Computed values

Q: What does r²SCAN+rVV10 give for VCoGa2 [Fm-3m]?
A: The largest atomic moment is 2.01 μB, the magnetisation is 0.63 T, the size of the spin polarisation at Fermi level is 11 % and the lead of parallel spins over the best other order is 123 meV per magnetic atom.